{"compound": "Ba3ZnO4", "space_group": "Pmm2", "method": "DFT-r2SCAN", "shear modulus [GPa]": 31, "Young's modulus [GPa]": 82}
{"compound": "TiSi2O6", "space_group": "Cc", "method": "DFT-r2SCAN", "theoretical band gap [eV]": 4.87}
{"compound": "Mg4Co7Ge", "space_group": "Amm2", "method": "DFT-r2SCAN", "density [g/cm³]": 5.96, "energy above competing phases [meV/atom]": 43, "cohesive energy [eV/atom]": 3.70, "states at Fermi level [per eV per atom]": 0.63}
{"compound": "Mg4Rh2Te7", "space_group": "P63/mmc", "method": "DFT-r2SCAN", "volume [Å³/atom]": 24.7}